First-principles data

1. SnReS₂Se₂ in No. 187: SCAN+rVV10 average DOS within approximately ±0.2 eV of the Fermi level 0.385 states/eV per atom
2. ZrTaSnTe₆ (zirconium tantalum tin telluride) in No. 156: vdW-DF-cx average DOS within approximately ±0.2 eV of the Fermi level 0.540 states/eV per atom
3. Sn₄S₅ (tin sulfide) in No. 87: LDA average DOS within approximately ±0.2 eV of the Fermi level 0.428 states/eV per atom, Hill-averaged shear modulus GH 22.95 GPa, E_VRH 60.47 GPa, C11 101.3 GPa, C12 30.22 GPa, C13 28.50 GPa
4. HgBiP (mercury bismuth phosphide) in No. 156, using the HgSbP cell parameters: PBEsol average DOS within approximately ±0.2 eV of the Fermi level 0.330 states/eV per atom, mean Fermi speed 9.242 10⁵ m/s